Ta, film, in (111) orientation,, ~13 Å thick, outermost Ta replaced by Ti by DFT (PBEsol) => average nearest-neighbor distance 2.720 angstrom, distance between the outermost atomic planes 11.88 angstrom, first-neighbor distance from a substitutional site to the film's host atoms 2.623 angstrom
In2BP2As (I-4m2), (100) surface, 3.8 Å film by r2SCAN meta-GGA (remark: doubtful: it includes the strain energy of another functional's geometry) => surface formation energy 0.41 J m-2
MoTaS₂Se₂ (P-6m2), bismuth substitutional on tantalum (BiTa), 1/4 substitution by DFT-LDA => N(E) within ~0.4 eV of EF 0.282 states/eV per atom
GaAlIn₂P₃As (Amm2), neutral phosphorus vacancy (VP) (next to 1 Al, 1 Ga and 2 In), cell size N_atoms = 32 by r2SCAN meta-GGA => average outward relaxation of the first-neighbor shell around the defect -0.135 angstrom, maximum atomic displacement in the host lattice 0.582 angstrom
GaScYN₃ (P3m1), lead substitutional on scandium (PbSc), 1/4 substitution by MACE-MPA-0 (machine-learned potential) => ΔE_sub 6.51 eV
AlAs, (110) surface plane, 6.0 Å slab by r2SCAN meta-GGA => E_vac − E_VBM 5.60 eV [lab value: AlAs (F-43m): ionisation energy = 6 eV]
spinel Ga₂CdO₄ by MACE-MPA-0+D3(BJ) (machine-learned potential) => E_form -1.86 eV per atom [lab value: formation enthalpy = -324.1 kcal/mol (298 K)]
Ti₂SrBaO₆ (R3m), neutral titanium vacancy (VTi) (site 1 of 2), cell size N_atoms = 30 by DFT (PBEsol) => net μ_spin per cell 3.999 Bohr magnetons, largest atomic spin magnetic moment 0.554 Bohr magnetons
TaNb2C3 (Immm), Bi substituting for Ta, under +2% of biaxial strain in the (001) plane ({110} on the underlying cubic axes), 1 in 5 by DFT-LDA => cell length a 3.190 angstrom, lattice parameter b 4.510 angstrom, cell length c 9.405 angstrom, average distance from the dopant site to its 6 nearest neighbors 2.338 angstrom, volume change per atom 1.398 %
PbLi₄Se₂I₂ (P4/mmm), neutral selenium vacancy (VSe), cell size N_atoms = 36 by DFT (PBEsol) (remark: doubtful: the moment doesn't fit the electron count, so bands are partly filled on this k-mesh) => calculated widest band gap in the vicinity of the Fermi level 1.020 eV, calculated highest occupied to lowest unoccupied eigenvalue gap 0.000 eV
Cd4HgTe5 (Imm2) by DFT (PBE) => cell length a 4.701 angstrom, lattice parameter b 23.46 angstrom, cell length c 6.625 angstrom, crystallographic density Dx 5.855 g/cm^3, average nearest-neighbor distance 2.871 angstrom, smallest interatomic separation 2.869 angstrom
BiSbSeTe2 (R3m), sheet, 2 layers by PBEsol+D3(BJ) (remark: doubtful) => E_vac − E_VBM 5.38 eV
NbSSe (R3m), sheet, 3 layers by vdW-DF-cx => calculated electronic band gap 0.00 eV
ordered Cd₀.₅Zn₀.₅ (P-6m2), (11-20) surface plane, 10.2 Å slab by DFT (PBEsol) => N(E) within ~0.2 eV of EF 0.325 states/eV per atom
Cu3Au-type Ir₃Hf, platinum substitutional on iridium (PtIr), 1/24 substitution by DFT (PBE) => N(E) within ~0.4 eV of EF 0.695 states/eV per atom
LiBC₅ (Amm2), (010) surface plane, 3.8 Å slab by DFT (PBE) => average nearest-neighbor distance 1.457 angstrom, slab thickness between the outermost nuclei 2.556 angstrom, smallest interatomic separation 1.253 angstrom
AgCuAl (P3m1) by PET-MAD-S 1.6 (machine-learned potential) => C44 32.84 GPa, Poisson's ratio νH in the Hill approximation 0.347, polycrystalline longitudinal elastic wave velocity vl 4.470 km/s, transverse acoustic velocity vT in polycrystalline form 2.163 km/s, Debye temperature ΘD from the average sound velocity 294.6 K
Al₂SrSi₂ (P-3m1), neutral aluminum self-interstitial (Alᵢ), 30-atom cell, μi = μi(pure element) by DFT (PBEsol) => formation energy E_f 0.77 eV
ZrO₂ (P4₂/nmc), (100) surface plane, 8.9 Å slab by DFT (PBE) => electron affinity 2.03 eV [lab value: ZrO2 (phase not stated): electron affinity = 2.07 eV]
SnPb₃O₄ (Pm) by rev-vdW-DF2 => avg. interlayer spacing 5.890 angstrom
ordered Si₀.₅Sn₀.₃₇₅Ge₀.₁₂₅ (Pm-3m) by DFT (PBEsol) => N(E) within ~0.4 eV of EF 0.584 states/eV per atom, highest Γ-point phonon frequency of the simulation cell 263.5 cm^-1
Pb3ZrHfTiO9 (Pm) by MACE-MPA-0+D3(BJ) (machine-learned potential) => volume per atom 14.0 A^3/atom
ordered In₀.₅Ga₀.₅Sb (Cm), (010) surface plane, 11.4 Å slab by r2SCAN meta-GGA (remark: doubtful) => N(E) within ~0.2 eV of EF 0.373 states/eV per atom
VMn2AlO6 (R3) by DFT (PBE) (remark: not the ground state) => crystallographic density Dx 4.728 g/cm^3, average nearest-neighbor distance 1.918 angstrom, cell length a 5.036 angstrom, cell length c 13.61 angstrom, average distance d_avg from Mn to the 6 nearest atoms 2.068 angstrom
TiMo (Cmmm) by DFT (PBE) => volume per atom 16.1 A^3/atom
ordered Mg₀.₇₅Zn₀.₂₅S (Pm-3m), neutral zinc self-interstitial (Znᵢ), 32-atom cell, μi = μi(pure element) by DFT (PBE) (remark: doubtful: it includes the strain energy of another functional's geometry) => formation energy E_f 2.51 eV
AlGa₂InO₆ (Cm) by SevenNet-0 (machine-learned potential) => volume per atom 11.5 A^3/atom
In4SbP3 (P-43m) by B3PW91 => calculated electronic band gap 0.85 eV
ordered GaSe₀.₅S₀.₅ (Cm), freestanding sheet, 1 layer thick by r2SCAN+D3(BJ) => CBM effective mass 0.33 m0
HfNbCN (P3m1), neutral Nb vacancy, 36-atom cell, from the pure elements by SevenNet-0 (machine-learned potential) => formation energy E_f 3.15 eV
W2CrMoO12 (Imm2) by r2SCAN meta-GGA (remark: doubtful) => CBM effective mass 2.47 m0
VTiCN (P4/mmm) by WC (remark: doubtful: it includes the strain energy of another functional's geometry) => E_form -1.19 eV per atom